Within DD-PBE0 on HSE06 geometries, S substituting for N in β-Si₃N₄ (charge -2, spin 1/2, on the N site with 3 Si at a mean 1.74 Å, about C1 symmetry, nucleus: Si with 4 N at 1.70 to 1.75 Å, 5.49 Å from the atom with the most spin) (remark: this charge is never the stable one; the isotropic part lacks core polarization) is found to have an isotropic hyperfine interaction with the ²⁹Si nucleus of -19.5 MHz and an axial spin-dipolar term b of the ²⁹Si A-tensor (A∥ = a_iso + 2b) of -1.09 MHz. Within PBEsol on HSE06 geometries, Cl substituting for C adjacent to a vacant Si site in 4H-SiC (4H polytype, charge 0, spin 1/2, on the hexagonal site of C and the quasi-cubic site of Si, about C1 symmetry, nucleus: Si with 4 C at 1.83 to 1.90 Å, 1.83 Å from the atom with the most spin) (remark: the isotropic part lacks core polarization) is found to have an isotropic hyperfine interaction with the ²⁹Si nucleus of 21.3 MHz and an axial spin-dipolar term b of the ²⁹Si A-tensor (A∥ = a_iso + 2b) of 0.43 MHz. H in an interstitial position in diamond cubic Si (charge 0, spin 1/2, about D3d symmetry, nucleus: Si with 4 Si at 2.36 Å, 6.68 Å from the atom with the most spin, mean of 6 alike) was studied in HSE06 (remark: this charge is never the stable one; probably depends on the cell's size; rough, as it's sensitive to the k-mesh; the isotropic part lacks core polarization), where its isotropic hyperfine interaction with the ²⁹Si nucleus equals -6.94 MHz and its axial spin-dipolar term b of the ²⁹Si A-tensor (A∥ = a_iso + 2b) equals -0.02 MHz. A vacancy of Hf next to a vacancy of O in HfSiO4 (I41/amd) (charge -3, spin 1/2, about Cs symmetry, nucleus: Si with 3 O at 1.63 Å, with the most spin) was studied in PBEsol on HSE06 geometries (remark: the isotropic part lacks core polarization), where its isotropic hyperfine interaction with the ²⁹Si nucleus equals -795 MHz and its axial spin-dipolar term b of the ²⁹Si A-tensor (A∥ = a_iso + 2b) equals -48.5 MHz. Within HSE06, antisite N on the O sublattice in Si₂N₂O (Cmc2₁) (charge +1, spin 1, about Cs symmetry, nucleus: Si with 1 O at 1.62 Å and 3 N at 1.71 to 1.74 Å, 4.17 Å from the atom with the most spin, mean of 2 alike) (remark: HSE06, which gave the structure, may spread the hole too far; the isotropic part lacks core polarization) is found to have an isotropic hyperfine interaction with the ²⁹Si nucleus of -2.22 MHz and an axial spin-dipolar term b of the ²⁹Si A-tensor (A∥ = a_iso + 2b) of -0.37 MHz. Within r²SCAN on HSE06 geometries, Al substituting for Si adjacent to N substituting for O in α-quartz SiO₂ (charge 0, spin 1, about C1 symmetry, nucleus: Si with 3 O at 1.59 Å and 1 N at 1.77 Å, 1.77 Å from the atom with the most spin) (remark: the isotropic part lacks core polarization) is found to have an isotropic hyperfine interaction with the ²⁹Si nucleus of 30.6 MHz and an axial spin-dipolar term b of the ²⁹Si A-tensor (A∥ = a_iso + 2b) of -0.77 MHz. Within DD-PBE0 on HSE06 geometries, Si on Ga's site next to a vacancy of Ga in wurtzite GaN (P63mc) (charge 0, spin 1, about C1 symmetry, nucleus: Si with 4 N at 1.70 to 1.80 Å, part of the defect, 5.15 Å from the atom with the most spin) (remark: the ground state is unsure; the isotropic part lacks core polarization) is found to have an isotropic hyperfine interaction with the ²⁹Si nucleus of 0.28 MHz and an axial spin-dipolar term b of the ²⁹Si A-tensor (A∥ = a_iso + 2b) of -0.13 MHz. Within r²SCAN on HSE06 geometries, Si substituting for Hf in HfZrO₄ (Pc) (polar orthorhombic phase, Hf and Zr in alternate (001) planes, charge +1, spin 1/2, about C1 symmetry, nucleus: Si with 4 O at 1.62 to 1.70 Å and 1 Zr at 2.94 Å, part of the defect, 3.3 Å from the atom with the most spin) (remark: the isotropic part lacks core polarization) is found to have an isotropic hyperfine interaction with the ²⁹Si nucleus of 0.64 MHz and an axial spin-dipolar term b of the ²⁹Si A-tensor (A∥ = a_iso + 2b) of -0.34 MHz. Within HSE06, Si substituting for Hf adjacent to N in an interstitial position in baddeleyite-type HfO₂ (charge 0, spin 1/2, about C1 symmetry, nucleus: Si with 4 O at 1.68 to 1.85 Å and 1 N at 1.87 Å, part of the defect, 1.87 Å from the atom with the most spin) (remark: this charge is never the stable one; the isotropic part lacks core polarization) is found to have an isotropic hyperfine interaction with the ²⁹Si nucleus of 32.7 MHz and an axial spin-dipolar term b of the ²⁹Si A-tensor (A∥ = a_iso + 2b) of 0.62 MHz.